Relaxed structures from a DFT study of these cases:
- a C dangling bond (backed by three Si) with added OH near the interface of Al2O3 on 4H-SiC(0001)
- a C dangling bond (backed by three Si) near the interface of Al2O3 on 4H-SiC(0001)

They can include metastable forms and reference structures, such as a clean host or a free molecule. Learned potentials proposed many of the starting structures, and made any amorphous part.

A periodic cell (Al50C75H4O82Si75, charge -1, net moment 1 μB), relaxed in r2SCAN:
286
Lattice="11.0974 0 0 -0.4268 11.0892 0 0.2194 0.2714 24.2736" pbc="T T T"
C 8.111 0.778 0.116
C 4.216 4.37 0.052
C 10.273 3.035 0.227
C 7.261 3.713 0.227
C 0.373 8.156 0.198
C 5.532 9.612 0.208
C 0.001 0.059 0.324
C 5.075 1.476 0.302
C 2.094 2.143 0.288
C 1.232 5.168 0.327
C 6.434 6.65 0.25
C 3.374 7.491 0.259
C 8.617 8.899 0.283
C 2.512 10.408 0.332
C 9.404 5.947 0.436
Si 4.686 6.114 0.723
Si 6.435 0.24 0.817
Si 8.553 2.494 0.798
Si 5.542 3.249 0.81
Si 2.58 3.879 0.816
Si 1.654 6.95 0.849
Si 6.836 8.376 0.821
Si 0.42 1.802 0.949
Si 7.673 5.417 0.91
Si 3.876 9.168 0.927
Si 0.812 9.827 0.916
Si 8.934 10.66 0.858
Si 3.374 1.03 1.006
Si 10.652 4.688 1.048
Si 9.857 7.662 0.991
C 6.41 0.281 2.735
C 8.544 2.497 2.738
C 5.54 3.239 2.733
C 2.558 3.966 2.749
C 4.678 6.186 2.683
C 6.853 8.418 2.736
C 0.416 1.771 2.828
C 7.679 5.446 2.798
C 1.699 6.931 2.76
C 9.826 7.68 2.848
C 3.839 9.171 2.794
C 0.85 9.887 2.799
C 8.969 10.652 2.764
C 3.419 1.017 2.851
C 10.667 4.712 2.882
Si 1.699 0.528 3.438
Si 9.807 1.282 3.422
Si 6.836 2.012 3.37
Si 3.85 2.76 3.416
Si 8.947 4.209 3.441
Si 5.963 4.964 3.382
Si 2.992 5.695 3.372
Si 8.108 7.177 3.42
Si 5.133 7.908 3.364
Si 2.136 8.653 3.417
Si 10.239 9.414 3.433
Si 7.264 10.142 3.389
Si 4.291 10.883 3.428
Si 0.871 3.482 3.451
Si 0.01 6.448 3.458
C 1.714 0.534 5.322
C 9.818 1.286 5.318
C 6.835 2.018 5.283
C 3.856 2.763 5.31
C 0.875 3.497 5.334
C 8.965 4.23 5.328
C 5.977 4.978 5.287
C 3.001 5.713 5.287
C 0.016 6.456 5.336
C 8.115 7.193 5.312
C 5.135 7.923 5.277
C 2.147 8.664 5.31
C 10.251 9.422 5.318
C 7.266 10.148 5.289
C 4.287 10.886 5.313
Si 6.418 0.293 5.928
Si 3.428 1.034 5.932
Si 0.438 1.771 5.944
Si 8.533 2.512 5.945
Si 5.566 3.258 5.927
Si 2.581 3.996 5.944
Si 7.685 5.47 5.938
Si 4.705 6.207 5.928
Si 1.728 6.941 5.946
Si 9.825 7.694 5.941
Si 6.836 8.426 5.932
Si 3.86 9.158 5.931
Si 0.867 9.898 5.942
Si 8.968 10.651 5.937
Si 10.683 4.729 5.952
C 6.42 0.297 7.811
C 3.437 1.043 7.813
C 0.451 1.776 7.824
C 8.539 2.521 7.833
C 5.58 3.271 7.817
C 2.588 4.002 7.831
C 10.69 4.737 7.833
C 7.702 5.485 7.822
C 4.716 6.219 7.825
C 1.735 6.945 7.832
C 9.836 7.703 7.816
C 6.841 8.437 7.822
C 3.864 9.17 7.824
C 0.881 9.898 7.821
C 8.978 10.657 7.816
Si 5.15 1.544 8.439
Si 10.258 3.007 8.447
Si 10.699 11.132 8.443
Si 8.117 0.79 8.457
Si 2.164 2.277 8.456
Si 7.277 3.779 8.486
Si 4.299 4.493 8.467
Si 1.304 5.224 8.476
Si 9.41 5.986 8.463
Si 6.427 6.711 8.476
Si 3.439 7.45 8.474
Si 0.45 8.173 8.462
Si 8.552 8.933 8.458
Si 5.567 9.667 8.477
Si 2.586 10.409 8.457
C 8.111 0.793 10.347
C 5.157 1.562 10.303
C 10.258 3.004 10.322
C 9.434 6.013 10.333
C 8.559 8.951 10.334
C 10.716 11.126 10.321
C 2.177 2.286 10.36
C 7.295 3.808 10.406
C 4.304 4.494 10.366
C 1.309 5.217 10.38
C 6.441 6.72 10.363
C 3.439 7.458 10.374
C 0.468 8.169 10.353
C 5.565 9.675 10.385
C 2.593 10.425 10.351
Si 0.456 1.772 10.906
Si 8.549 2.519 10.908
Si 8.993 10.67 10.935
Si 6.395 0.32 10.99
Si 3.469 1.064 10.951
Si 5.59 3.268 10.992
Si 2.599 4.007 10.979
Si 10.67 4.743 10.963
Si 4.74 6.228 10.973
Si 1.738 6.932 10.994
Si 9.847 7.737 10.983
Si 6.856 8.446 11.013
Si 3.86 9.187 10.997
Si 0.897 9.89 10.955
Si 7.764 5.563 11.07
H 0.465 1.74 12.383
O 10.562 4.701 12.548
H 4.707 6.205 12.465
O 6.213 0.425 12.621
O 3.595 1.132 12.608
O 8.487 2.45 12.561
O 5.58 3.164 12.649
O 9.77 7.937 12.633
O 6.912 8.355 12.611
O 3.741 9.304 12.647
O 0.902 9.698 12.595
O 9.132 10.775 12.562
O 2.702 4.013 12.651
O 7.984 5.779 12.69
O 1.841 6.899 12.656
Al 8.138 7.534 13.57
Al 4.302 10.952 13.575
Al 6.924 2.345 13.694
Al 3.748 2.758 13.708
Al 9.386 4.167 13.734
Al 2.088 8.572 13.693
Al 10.256 9.507 13.725
Al 9.635 1.112 13.755
Al 2.569 5.48 13.936
O 10.356 2.698 14.213
O 10.598 11.226 14.399
O 8.023 1.047 14.558
O 5.017 1.771 14.629
O 7.761 3.782 14.564
O 8.758 8.995 14.624
O 2.805 10.279 14.642
O 2.168 1.876 14.697
O 3.861 4.364 14.746
O 2.946 7.157 14.727
O 0.564 8.879 14.818
Al 1.197 11.192 14.916
O 1.241 4.676 14.954
Al 0.78 2.916 15.053
O 9.725 5.338 15.116
O 5.32 10.367 15.092
O 7.611 6.937 15.222
Al 7.806 5.227 15.655
Al 6.772 11.217 15.761
Al 0.134 5.628 15.979
Al 3.984 9.649 16.074
Al 8.194 8.449 16.239
Al 4.902 1.522 16.369
Al 4.442 4.48 16.405
O 6.22 4.525 16.513
Al 2.892 7.244 16.495
O 1.035 6.99 16.616
O 0.167 2.436 16.663
Al 0.467 8.734 16.669
O 0.77 10.87 16.675
O 6.608 1.567 16.769
O 4.597 8.029 16.858
O 2.414 8.989 16.861
O 7.407 10.065 16.927
O 3.742 11.159 17.048
O 9.768 8.583 17.099
O 4.143 2.884 17.2
O 8.589 4.868 17.321
O 3.247 5.605 17.253
Al 7.279 3.223 17.433
O 0.268 4.863 17.643
O 7.302 7.472 17.727
Al 0.468 1.097 17.814
Al 10.274 3.482 17.783
Al 2.166 10.621 17.814
O 8.831 2.48 17.975
Al 5.645 7.796 18.277
O 2.153 1.219 18.431
Al 1.861 5.263 18.416
Al 8.451 6.304 18.414
O 0.594 9.011 18.619
O 9.889 11.177 18.647
Al 7.13 10.339 18.694
Al 3.476 2.34 18.752
Al 9.909 9.008 18.912
O 6.547 3.499 18.99
O 5.56 9.528 18.973
O 10.937 2.51 19.215
O 2.406 3.713 19.203
O 9.72 7.143 19.327
Al 9.304 1.406 19.38
O 2.727 10.089 19.362
O 7.497 0.849 19.502
O 4.762 1.298 19.581
O 5.337 6.466 19.551
O 8.225 9.339 19.599
O 1.687 6.534 19.667
Al 1.82 8.486 19.812
Al 4.331 10.566 19.774
O 7.978 5.491 19.881
Al 6.271 4.938 20.082
Al 6.218 2.231 20.183
Al 1.291 2.86 20.372
O 3.422 8.252 20.599
O 5.12 3.662 20.847
Al 9.354 6.278 20.905
O 10.189 9.591 21.036
O 1.301 1.179 21.053
O 0.525 4.283 21.113
Al 4.416 6.974 21.052
O 9.584 1.1 21.213
Al 1.454 5.861 21.39
Al 8.465 9.215 21.396
O 1.355 9.066 21.527
O 4.469 10.4 21.546
Al 10.627 11.257 21.461
O 3.329 5.674 21.627
O 7.359 2.446 21.672
O 10.961 6.853 21.707
O 8.3 7.466 21.741
O 2.721 2.913 21.807
O 6.519 5.305 21.936
O 5.722 7.947 21.882
O 7.218 10.392 21.96
O 9.209 4.751 22.073
Al 2.985 9.401 22.055
Al 4.012 4.079 22.188
Al 8.197 0.99 22.343
Al 7.621 4.024 22.526
Al -0.064 8.5 22.471
Al 5.721 9.629 22.514
Al 6.897 6.875 22.596
Al 2.124 1.488 22.711
Al 10.782 4.221 22.702
H 4.766 0.942 22.804
O 5.16 1.777 23.11
O 3.502 8.115 23.148
O 2.614 10.935 23.129
O 0.46 0.524 23.17
O 1.14 5.253 23.199
O 9.32 9.239 23.162
H 9.673 6.27 23.623

A periodic cell (Al50C75H4O82Si75), relaxed in HSE06:
286
Lattice="11.0974 0 0 -0.4268 11.0892 0 0.2194 0.2714 24.2736" pbc="T T T"
C 8.167 0.77 0.138
C 10.323 3.054 0.223
C 7.316 3.72 0.194
C 4.275 4.396 0.166
C 6.483 6.628 0.24
C 0.428 8.167 0.217
C 5.587 9.585 0.236
C 0.071 0.07 0.309
C 5.21 1.421 0.317
C 2.235 2.267 0.335
C 3.422 7.469 0.288
C 8.681 8.896 0.26
C 2.576 10.396 0.341
C 1.288 5.193 0.374
C 9.456 5.949 0.438
Si 8.595 2.494 0.792
Si 5.615 3.224 0.812
Si 4.735 6.149 0.771
Si 6.891 8.366 0.812
Si 8.99 10.658 0.85
Si 6.511 0.203 0.887
Si 0.451 1.833 0.911
Si 7.724 5.416 0.905
Si 1.701 6.971 0.882
Si 3.925 9.151 0.937
Si 0.868 9.835 0.931
Si 3.508 1.005 0.995
Si 2.64 4.009 0.981
Si 9.905 7.669 0.999
Si 10.703 4.712 1.065
C 8.598 2.492 2.728
C 5.6 3.22 2.733
C 4.734 6.188 2.71
C 6.912 8.403 2.732
C 6.479 0.253 2.777
C 3.475 1.018 2.837
C 0.496 1.777 2.787
C 2.616 3.982 2.834
C 7.729 5.434 2.793
C 1.745 6.933 2.785
C 3.888 9.163 2.804
C 0.899 9.888 2.805
C 9.03 10.642 2.754
C 10.715 4.71 2.893
C 9.875 7.675 2.853
Si 1.756 0.524 3.43
Si 9.865 1.275 3.4
Si 6.893 1.995 3.377
Si 3.913 2.752 3.433
Si 8.992 4.202 3.439
Si 6.014 4.954 3.383
Si 3.045 5.721 3.414
Si 8.157 7.165 3.419
Si 5.188 7.909 3.373
Si 2.184 8.653 3.43
Si 10.29 9.407 3.436
Si 7.327 10.122 3.401
Si 4.345 10.87 3.435
Si 0.913 3.486 3.468
Si 0.056 6.447 3.471
C 1.758 0.527 5.314
C 9.87 1.274 5.298
C 6.883 2.003 5.282
C 3.902 2.749 5.316
C 0.913 3.482 5.34
C 9.006 4.216 5.323
C 6.019 4.964 5.284
C 3.043 5.711 5.308
C 0.056 6.444 5.343
C 8.158 7.178 5.308
C 5.179 7.917 5.28
C 2.186 8.657 5.316
C 10.295 9.41 5.318
C 7.317 10.13 5.294
C 4.326 10.876 5.314
Si 6.462 0.277 5.921
Si 3.47 1.021 5.933
Si 0.48 1.757 5.943
Si 8.579 2.496 5.934
Si 5.613 3.242 5.924
Si 2.622 3.984 5.942
Si 7.726 5.455 5.929
Si 4.751 6.199 5.927
Si 9.864 7.681 5.938
Si 6.88 8.41 5.929
Si 3.899 9.148 5.932
Si 0.908 9.889 5.941
Si 9.014 10.638 5.932
Si 10.718 4.715 5.951
Si 1.764 6.934 5.952
C 6.449 0.277 7.803
C 3.467 1.026 7.812
C 0.483 1.757 7.823
C 8.574 2.499 7.82
C 5.614 3.25 7.809
C 2.619 3.983 7.825
C 10.719 4.716 7.83
C 7.736 5.467 7.809
C 4.75 6.204 7.816
C 1.762 6.929 7.833
C 9.866 7.688 7.811
C 6.874 8.417 7.813
C 3.892 9.154 7.823
C 0.911 9.885 7.821
C 9.01 10.642 7.812
Si 8.142 0.771 8.446
Si 5.18 1.522 8.428
Si 10.285 2.984 8.441
Si 4.33 4.477 8.443
Si 9.44 5.969 8.449
Si 8.579 8.914 8.445
Si 10.726 11.114 8.441
Si 2.195 2.258 8.451
Si 7.315 3.759 8.462
Si 1.332 5.205 8.464
Si 6.461 6.691 8.459
Si 3.468 7.431 8.46
Si 0.476 8.158 8.457
Si 5.598 9.644 8.464
Si 2.613 10.395 8.457
C 8.117 0.768 10.337
C 5.177 1.539 10.296
C 10.271 2.972 10.318
C 4.329 4.474 10.334
C 9.457 5.99 10.318
C 6.466 6.69 10.341
C 0.483 8.148 10.348
C 8.573 8.926 10.319
C 10.729 11.103 10.32
C 2.198 2.267 10.357
C 7.324 3.786 10.376
C 1.327 5.191 10.367
C 3.456 7.429 10.356
C 5.584 9.641 10.366
C 2.61 10.411 10.357
Si 0.474 1.749 10.902
Si 8.555 2.489 10.901
Si 5.623 3.253 10.922
Si 2.626 3.991 10.946
Si 10.686 4.713 10.943
Si 4.764 6.206 10.946
Si 8.998 10.645 10.91
Si 6.401 0.281 10.981
Si 3.49 1.054 10.959
Si 7.787 5.535 11.039
Si 1.753 6.907 10.971
Si 9.856 7.713 10.966
Si 6.873 8.41 10.996
Si 3.875 9.154 10.962
Si 0.907 9.868 10.952
H 0.497 1.708 12.377
H 4.736 6.177 12.436
O 10.571 4.655 12.524
O 9.077 10.735 12.542
O 6.168 0.335 12.606
O 3.63 1.152 12.631
O 8.439 2.424 12.559
O 5.61 3.186 12.592
O 2.775 4.013 12.623
O 1.835 6.864 12.633
O 9.746 7.9 12.616
O 6.907 8.284 12.592
O 3.746 9.252 12.612
O 0.886 9.672 12.593
O 7.999 5.716 12.664
Al 4.24 10.827 13.478
Al 4.01 2.908 13.554
Al 8.112 7.439 13.556
Al 9.559 1.053 13.747
Al 6.906 2.367 13.748
Al 9.365 4.109 13.675
Al 2.006 8.496 13.679
Al 10.164 9.446 13.69
Al 2.543 5.432 13.925
O 10.324 2.623 14.149
O 10.481 11.132 14.403
O 7.95 1.033 14.596
O 5.123 1.958 14.633
O 7.745 3.777 14.572
O 8.694 8.92 14.612
O 2.71 10.153 14.596
O 3.916 4.403 14.717
O 2.866 7.097 14.728
O 0.47 8.79 14.78
O 2.029 1.69 14.875
Al 1.089 11.064 14.879
O 1.255 4.564 14.95
Al 0.706 2.811 15.065
O 9.755 5.236 15.06
O 5.141 10.464 15.129
O 7.62 6.841 15.234
Al 7.916 5.154 15.712
Al 6.66 11.203 15.772
Al 0.135 5.51 15.968
Al 3.812 9.637 16.071
Al 8.134 8.407 16.217
Al 4.714 1.415 16.251
Al 4.424 4.417 16.401
Al 2.828 7.184 16.486
O 0.962 6.913 16.619
Al 0.368 8.643 16.608
O 0.586 10.705 16.628
O 10.982 2.406 16.653
O 6.221 4.41 16.663
O 4.514 8.031 16.834
O 2.296 8.905 16.85
O 6.381 1.414 16.867
O 7.345 10.041 16.895
O 3.462 11.147 17.022
O 4.036 2.809 17.149
O 9.691 8.495 17.146
O 8.838 5.075 17.319
O 3.234 5.551 17.258
Al 0.246 0.962 17.58
Al 6.872 2.998 17.609
O 0.319 4.729 17.619
Al 10.019 3.588 17.735
O 7.27 7.478 17.714
Al 1.926 10.468 17.863
O 8.536 2.604 17.997
Al 5.609 7.829 18.221
O 1.852 1.127 18.403
Al 1.852 5.183 18.402
Al 8.616 6.496 18.357
Al 3.285 2.154 18.617
O 0.561 9.09 18.623
O 9.69 11.262 18.596
Al 7.079 10.348 18.675
O 5.504 9.532 18.907
Al 9.87 9.086 18.964
O 2.334 3.573 19.21
O 6.225 3.554 19.229
O 10.561 2.685 19.263
O 2.699 10.001 19.349
Al 9.106 1.497 19.389
O 9.798 7.269 19.411
O 7.355 0.853 19.512
O 4.608 1.264 19.529
O 5.352 6.511 19.534
O 8.156 9.341 19.598
O 1.653 6.436 19.665
Al 4.282 10.543 19.73
O 8.13 5.553 19.778
Al 1.753 8.44 19.832
Al 6.466 5.162 19.954
Al 0.965 2.843 20.108
Al 5.97 2.216 20.387
O 3.306 8.097 20.639
Al 9.419 6.324 20.92
O 1.298 1.313 21.018
O 10.155 9.654 20.952
Al 4.425 6.927 21.087
O 9.514 1.122 21.215
O 0.69 4.169 21.218
Al 1.517 5.814 21.412
Al 8.452 9.214 21.398
Al 10.552 11.306 21.411
O 4.804 3.016 21.51
O 1.321 9.127 21.523
O 4.433 10.273 21.468
O 7.368 2.474 21.639
O 3.388 5.534 21.623
O 11.028 6.84 21.731
O 8.293 7.447 21.736
O 6.489 5.248 21.787
O 5.714 7.926 21.888
O 9.266 4.762 22.029
O 7.214 10.38 21.974
Al 2.994 9.284 22.054
Al 8.118 0.992 22.387
Al 7.67 4.023 22.486
Al -0.024 8.491 22.528
Al 5.698 9.662 22.534
Al 2.101 1.121 22.589
H 5.184 2.005 22.593
Al 3.978 4.112 22.556
Al 6.885 6.841 22.581
Al 10.834 4.246 22.742
O 0.485 0.488 23.117
O 2.682 2.699 23.117
O 9.376 9.212 23.134
O 2.634 10.816 23.131
O 5.549 1.302 23.202
O 1.226 5.25 23.237
O 3.506 8.019 23.157
H 9.723 6.27 23.624

A periodic cell (Al50C75H4O82Si75), relaxed in HSE06:
286
Lattice="11.0974 0 0 -0.4268 11.0892 0 0.2194 0.2714 24.2736" pbc="T T T"
C 8.162 0.793 0.117
C 4.291 4.416 0.147
C 10.318 3.076 0.231
C 7.316 3.731 0.229
C 0.421 8.185 0.202
C 5.577 9.618 0.216
C 0.063 0.09 0.278
C 5.177 1.467 0.311
C 2.247 2.297 0.266
C 6.485 6.667 0.263
C 3.425 7.496 0.292
C 8.671 8.917 0.27
C 2.568 10.432 0.342
C 1.281 5.219 0.374
C 9.453 5.969 0.44
Si 6.499 0.239 0.848
Si 8.595 2.512 0.802
Si 5.608 3.256 0.833
Si 4.741 6.172 0.769
Si 6.888 8.398 0.824
Si 8.985 10.68 0.84
Si 0.451 1.854 0.879
Si 2.646 4.036 0.943
Si 7.722 5.44 0.916
Si 1.696 6.997 0.875
Si 3.92 9.178 0.936
Si 0.856 9.855 0.913
Si 3.489 1.046 0.999
Si 9.901 7.69 0.996
Si 10.701 4.735 1.071
C 8.6 2.512 2.733
C 5.598 3.247 2.743
C 4.732 6.211 2.709
C 6.906 8.434 2.736
C 9.028 10.668 2.745
C 6.471 0.287 2.751
C 3.469 1.049 2.834
C 0.503 1.799 2.764
C 2.616 4.004 2.808
C 7.728 5.46 2.801
C 1.744 6.958 2.78
C 3.886 9.192 2.8
C 0.896 9.912 2.79
C 10.713 4.732 2.897
C 9.874 7.697 2.851
Si 1.753 0.545 3.423
Si 9.869 1.298 3.393
Si 6.893 2.02 3.375
Si 3.909 2.782 3.432
Si 8.992 4.226 3.443
Si 6.013 4.982 3.389
Si 3.043 5.742 3.405
Si 8.155 7.193 3.42
Si 5.184 7.934 3.372
Si 2.181 8.677 3.424
Si 10.287 9.431 3.429
Si 7.321 10.155 3.391
Si 4.344 10.898 3.426
Si 0.916 3.508 3.456
Si 0.056 6.471 3.469
C 1.757 0.548 5.306
C 9.873 1.297 5.292
C 6.882 2.026 5.279
C 3.9 2.773 5.314
C 0.914 3.503 5.33
C 9.006 4.239 5.325
C 6.018 4.988 5.287
C 3.041 5.732 5.301
C 0.056 6.467 5.342
C 8.157 7.202 5.309
C 5.177 7.94 5.277
C 2.186 8.68 5.311
C 10.294 9.432 5.311
C 7.314 10.157 5.286
C 4.326 10.901 5.306
Si 6.462 0.3 5.918
Si 3.469 1.044 5.927
Si 0.481 1.778 5.938
Si 8.58 2.517 5.932
Si 5.612 3.265 5.923
Si 2.621 4.007 5.941
Si 10.72 4.736 5.948
Si 7.726 5.478 5.932
Si 4.749 6.221 5.926
Si 9.864 7.703 5.937
Si 6.879 8.436 5.926
Si 3.899 9.172 5.928
Si 0.906 9.91 5.936
Si 9.014 10.66 5.926
Si 1.764 6.956 5.95
C 6.451 0.298 7.799
C 3.467 1.045 7.805
C 0.484 1.776 7.817
C 8.575 2.519 7.819
C 5.615 3.271 7.808
C 2.619 4.005 7.824
C 10.721 4.737 7.828
C 7.736 5.487 7.812
C 4.75 6.224 7.815
C 1.764 6.95 7.833
C 9.867 7.706 7.811
C 6.874 8.44 7.811
C 3.894 9.176 7.819
C 0.912 9.904 7.815
C 9.012 10.661 7.806
Si 8.146 0.789 8.441
Si 5.181 1.542 8.422
Si 2.195 2.277 8.445
Si 10.288 3.004 8.438
Si 4.331 4.497 8.444
Si 8.581 8.933 8.444
Si 2.614 10.412 8.45
Si 10.728 11.133 8.438
Si 7.315 3.778 8.466
Si 1.331 5.225 8.468
Si 9.441 5.987 8.453
Si 6.46 6.713 8.458
Si 3.469 7.453 8.461
Si 0.477 8.178 8.457
Si 5.6 9.667 8.464
C 8.126 0.782 10.331
C 5.179 1.556 10.288
C 2.2 2.283 10.347
C 10.277 2.99 10.313
C 4.33 4.492 10.337
C 9.456 6.005 10.323
C 6.464 6.712 10.338
C 0.485 8.166 10.349
C 8.576 8.94 10.317
C 2.612 10.425 10.346
C 10.734 11.119 10.317
C 7.324 3.8 10.385
C 1.324 5.208 10.374
C 3.459 7.452 10.357
C 5.589 9.668 10.37
Si 3.489 1.064 10.942
Si 0.479 1.765 10.897
Si 8.565 2.502 10.897
Si 5.619 3.267 10.932
Si 2.626 4.004 10.945
Si 4.764 6.225 10.946
Si 9.006 10.656 10.91
Si 6.411 0.31 10.975
Si 10.68 4.726 10.955
Si 7.781 5.555 11.044
Si 1.756 6.925 10.973
Si 9.859 7.727 10.968
Si 6.875 8.431 10.998
Si 3.882 9.179 10.965
Si 0.914 9.884 10.955
H 0.502 1.725 12.373
H 4.736 6.195 12.436
O 10.539 4.65 12.536
O 9.096 10.728 12.542
O 6.203 0.412 12.611
O 3.621 1.149 12.607
O 8.468 2.405 12.553
O 5.596 3.17 12.602
O 2.769 4.011 12.619
O 1.847 6.88 12.635
O 9.752 7.905 12.619
O 6.909 8.315 12.594
O 3.767 9.289 12.611
O 0.911 9.69 12.597
O 7.966 5.753 12.664
Al 4.267 10.874 13.511
Al 3.98 2.862 13.554
Al 8.097 7.442 13.558
Al 6.91 2.281 13.693
Al 9.378 4.054 13.707
Al 2.043 8.504 13.675
Al 10.168 9.427 13.706
Al 9.579 1.027 13.759
Al 2.56 5.419 13.927
O 10.348 2.591 14.173
O 10.486 11.106 14.427
O 7.742 3.722 14.544
O 7.969 0.99 14.588
O 5.065 1.835 14.602
O 8.698 8.895 14.626
O 2.745 10.148 14.61
O 3.903 4.352 14.719
O 2.903 7.086 14.725
O 2.049 1.663 14.843
O 0.505 8.798 14.781
O 1.257 4.559 14.94
Al 1.107 11.029 14.862
Al 0.743 2.794 15.068
O 9.738 5.182 15.113
O 5.203 10.372 15.102
O 7.621 6.818 15.241
Al 7.861 5.111 15.687
Al 6.685 11.155 15.77
Al 0.143 5.505 15.961
Al 3.871 9.594 16.062
Al 8.146 8.36 16.239
Al 4.73 1.413 16.273
Al 4.416 4.393 16.401
Al 2.847 7.166 16.487
O 6.209 4.38 16.569
O 0.987 6.902 16.6
Al 0.401 8.638 16.619
O 0.635 10.679 16.636
O 11.077 2.398 16.672
O 6.406 1.398 16.816
O 4.529 7.987 16.867
O 2.331 8.894 16.862
O 7.356 10 16.918
O 3.552 11.102 17.028
O 9.719 8.501 17.119
O 4.038 2.792 17.168
O 3.224 5.526 17.254
O 8.697 4.921 17.351
Al 6.988 2.989 17.491
Al 0.312 0.937 17.579
O 0.279 4.753 17.615
Al 10.027 3.547 17.703
O 7.24 7.419 17.744
O 8.618 2.439 17.849
Al 2.01 10.488 17.83
Al 5.584 7.753 18.284
O 1.924 1.125 18.374
Al 1.826 5.199 18.398
Al 8.394 6.271 18.447
O 0.55 8.971 18.643
O 10.237 0.219 18.674
Al 3.304 2.191 18.669
Al 7.095 10.295 18.692
Al 9.87 8.856 18.928
O 5.518 9.485 18.964
O 6.366 3.44 19.079
O 2.296 3.588 19.211
Al 9.136 1.483 19.347
O 10.501 2.778 19.304
O 9.691 7.07 19.353
O 2.685 10.027 19.36
O 7.387 0.812 19.509
O 4.604 1.262 19.615
O 5.281 6.415 19.585
O 8.217 9.307 19.59
O 1.682 6.448 19.682
Al 1.781 8.433 19.836
Al 4.288 10.522 19.755
O 7.912 5.452 19.908
Al 0.923 2.885 20.117
Al 6.209 4.905 20.135
Al 6.047 2.201 20.308
O 3.367 8.169 20.625
Al 9.339 6.248 20.931
O 1.297 1.335 20.988
O 10.185 9.585 20.995
O 4.974 3.557 21.052
Al 4.409 6.94 21.106
O 9.534 1.104 21.19
O 0.688 4.184 21.249
Al 10.573 11.278 21.308
Al 1.492 5.833 21.433
Al 8.469 9.203 21.404
O 1.348 9.105 21.536
O 4.46 10.33 21.519
O 7.353 2.457 21.656
O 3.344 5.612 21.707
O 10.986 6.84 21.697
O 8.3 7.446 21.746
O 5.732 7.923 21.877
O 6.485 5.267 21.967
O 7.224 10.375 21.963
O 9.255 4.735 22.053
Al 3.003 9.318 22.061
Al 8.172 0.987 22.353
Al 7.662 4.013 22.529
Al 4.106 4.159 22.478
Al -0.053 8.497 22.492
Al 5.729 9.61 22.524
Al 2.052 1.178 22.589
Al 6.901 6.858 22.612
Al 10.824 4.263 22.759
H 4.819 0.833 22.901
O 2.741 2.742 23.034
O 0.465 0.491 23.078
O 5.354 1.605 23.127
O 9.352 9.217 23.15
O 2.658 10.898 23.12
O 3.549 8.084 23.166
O 1.174 5.301 23.252
H 9.721 6.29 23.626
